Computed values

We ran rev-vdW-DF2 on an adlayer of atomic Co on Co/Si-terminated CoSi2(110) (1.21 nm² cell) and found that its electron work function at a surface coverage of 23.9 nm⁻² is 5.44 eV and its mean Bader partial charge summed over each adsorbate, at 23.9 adsorbates per square nanometer is -0.13 e.
When an adlayer of NiCp on Ni-terminated δ-Ni2Si(100) (axes b < a < c) (1.57 nm² cell) is calculated with rev-vdW-DF2, the electron work function at a surface coverage of 5.7 nm⁻² is 4.30 eV and the mean Bader partial charge summed over each adsorbate, at 5.7 adsorbates per square nanometer is -0.15 e.
When a pseudomorphic Fe overlayer on Mo(110) (2 monolayers) is calculated with r²SCAN+rVV10, the E_vac − EF is 4.20 eV, the min. distance, first deposited layer to substrate molybdenum atoms is 2.58 Å, the first-layer Bader charge per atom is -0.05 e, the absolute Hirshfeld spin moment per atom of the top layer is 3.05 Bohr magnetons and the d-band center of the top layer relative to the Fermi level is -1.16 eV.
We ran rev-vdW-DF2//r²SCAN+rVV10 on Cl-covered Mo(100) at a coverage of 5.1 Cl atoms/nm², starting from the clean surface (0.79 nm² cell) (remark: a rebuilt layer, which a real surface needn't reach; r2SCAN+rVV10 missed its lab check on level shifts; r2SCAN+rVV10's magnetism here may be an artefact) and found that its φ is 5.12 eV and its change in surface work function compared with the surface before modification is 0.76 eV.
When a pseudomorphic Zn overlayer on Cu(110) (1 monolayer) is calculated with r²SCAN+rVV10, the E_vac − EF is 4.16 eV, the min. distance, first deposited layer to substrate copper atoms is 2.49 Å, the first-layer Bader charge per atom is 0.13 e and the absolute Hirshfeld spin moment per atom of the top layer is 0.00 Bohr magnetons.
We ran DFT (r2SCAN) on a free-standing 0.7 nm thick (10-10) film of Ru [P6_3/mmc] (6 atomic layers, both faces Ru-terminated and cut 0.78 Å above the next layer, with 8.7 F atoms/nm² adsorbed in an ordered layer on the top face) (remark: this method missed its lab check on elements' work functions; magnetic here, unlike the bulk, perhaps spuriously) and found that its WF (avg. of top and bottom faces) is 6.09 eV.
We ran PBEsol on rescaled r²SCAN geometries on a free-standing 1.24 nm thick (110) film of Ru1 Si1 [Pm-3m] (6 atomic layers) (remark: this method missed its lab check on elements' work functions) and found that its electron work function is 5.03 eV.
When an adlayer of HCOO on W(110) (1.14 nm² cell) is calculated with rev-vdW-DF2 (remark: a forced packing, past saturation), the electron work function at a surface coverage of 9.7 nm⁻² is 5.58 eV, the mean Bader partial charge summed over each adsorbate, at 9.7 adsorbates per square nanometer is -0.63 e, the electron work function at a surface coverage of 10.5 nm⁻² is 5.85 eV, the mean Bader partial charge summed over each adsorbate, at 10.5 adsorbates per square nanometer is -0.63 e, the electron work function at a surface coverage of 11.4 nm⁻² is 5.96 eV and the mean Bader partial charge summed over each adsorbate, at 11.4 adsorbates per square nanometer is -0.67 e.
When a free-standing 1.4 nm thick (111) film of Co [Fm-3m] (7 atomic layers) is calculated with RPBE on rescaled PBEsol geometries (remark: this method missed its lab check on elements' work functions), the electron work function is 4.82 eV.
We ran r²SCAN+rVV10 on the (111) surface of iridium with one adatom (1.59 nm² cell) and found that its φ is 5.13 eV.
When the NH3 adlayer on the Si-terminated C49-TiSi2(021) surface (a < c < b) (1.36 nm² cell) is calculated with rev-vdW-DF2, the electron work function at a surface coverage of 0.7 nm⁻² is 4.44 eV, the mean Bader partial charge summed over each adsorbate, at 0.7 adsorbates per square nanometer is 0.02 e, the electron work function at a surface coverage of 3.7 nm⁻² is 2.71 eV, the mean Bader partial charge summed over each adsorbate, at 3.7 adsorbates per square nanometer is -0.05 e, the electron work function at a surface coverage of 5.9 nm⁻² is 2.35 eV and the mean Bader partial charge summed over each adsorbate, at 5.9 adsorbates per square nanometer is -0.07 e.
We ran r²SCAN+rVV10 on a pseudomorphic Pd overlayer on Cu(111) (3 monolayers) and found that its E_vac − EF is 5.45 eV, its min. distance, first deposited layer to substrate copper atoms is 2.64 Å, its first-layer Bader charge per atom is -0.10 e, its absolute Hirshfeld spin moment per atom of the top layer is 0.00 Bohr magnetons and its d-band center of the top layer relative to the Fermi level is -2.39 eV.
When a pseudomorphic Al overlayer on Hf(0001) (1 monolayer) is calculated with r²SCAN+rVV10 (remark: the slab's magnetism may be an artefact), the E_vac − EF is 4.47 eV, the min. distance, first deposited layer to substrate hafnium atoms is 2.97 Å and the absolute Hirshfeld spin moment per atom of the top layer is 0.00 Bohr magnetons.
When an adlayer of acac on Al-terminated RuAl(100) (1.61 nm² cell, acac: acetylacetonate) is calculated with rev-vdW-DF2 (remark: a forced packing, past saturation), the electron work function at a surface coverage of 5.6 nm⁻² is 4.27 eV and the mean Bader partial charge summed over each adsorbate, at 5.6 adsorbates per square nanometer is -0.98 e.
When a free-standing 1.29 nm diameter [110] nanowire of As1 Nb1 [I4_1md] (36 atoms per repeat, as Nb18As18) is calculated with PBEsol on rescaled r²SCAN geometries (remark: this method missed its lab check on elements' work functions; partly reconstructed from the ideal cut), the electron work function is 4.50 eV.
When C5H4Et adsorbed on Ni(111) (1.32 nm² cell) is calculated with rev-vdW-DF2 (remark: a forced packing, past saturation), the electron work function at a surface coverage of 3.8 nm⁻² is 3.80 eV and the mean Bader partial charge summed over each adsorbate, at 3.8 adsorbates per square nanometer is -0.38 e.